DFT results

Crystal, Case, Functional, Remark, "Core-level Ru 3d5/2 binding energy (from the Fermi level, calibrated to one measured line) [eV]", Core-level Ru 3d5/2 binding-energy shift (relative to the substrate's own line) [eV]
bare Ru(0001) surface, "Ru atom (bonded to 7 C, and to 2 Ru of the surface) of intact adsorbed tricarbonyl(1,3-cyclohexadiene)ruthenium, at a coverage of 0.99/nm²", PBEsol ΔSCF on r2SCAN+rVV10 geometries, "its lab check passed, but had no case like this; at best metastable, as a reacted form is lower; less sure for a transition metal in a compound", 280.50, 0.51